Task: estimate the r2SCAN+rVV10 result for Sr2Fe2O5 (No. 57) (+0.8% uniaxial strain along [010]).
Answer: density of states within about 0.4 eV of the Fermi level 0.173 states/eV per atom, spin polarisation near the Fermi level -65.68 % and largest spin moment on one atom 3.806 μB
In the lab, unstrained Sr2Fe2O5 (Pnma) shows an ordered moment of 4.5 μB (for Fe, 77 K).

Q: What does SOGGA give for TaRuCoAl9 (No. 146)?
A: The density of states within about 0.4 eV of the Fermi level is 0.549 states/eV per atom, the spin polarisation near the Fermi level is -23.04 % and the largest spin moment on one atom is 1.069 μB.

Task: estimate the LDA result for Zr3SnSe6Te2 (No. 1) (at 1 GPa).
Answer: density of states within about 0.4 eV of the Fermi level 0.291 states/eV per atom

Task: estimate the HSE06 result for TaIrGe (No. 215).
Answer: density of states within about 0.4 eV of the Fermi level 0.322 states/eV per atom

Q: What does LDA give for C14H10N4Se4 (No. 2)?
A: The density of states within about 0.4 eV of the Fermi level is 0.125 states/eV per atom.

Task: estimate the rev-vdW-DF2 result for NbSn2PtS8 (No. 10).
Answer: density of states within about 0.4 eV of the Fermi level 0.299 states/eV per atom

Task: estimate the PBEsol result for Sr2TiRuO6 (P4/mmm) (P4/mmm order with 33% unlike pairs).
Answer: density of states within about 0.4 eV of the Fermi level 0.337 states/eV per atom and energy relative to the Fm-3m order 13.41 meV/atom

Q: What does r2SCAN give for Ge5Se7 (No. 12) (+3% uniaxial strain along [100])?
A: The density of states within about 0.4 eV of the Fermi level is 0.259 states/eV per atom, the energy relative to the unstrained cell is 2.488 meV/atom and the uniaxial stress, positive in tension is 1.107 GPa.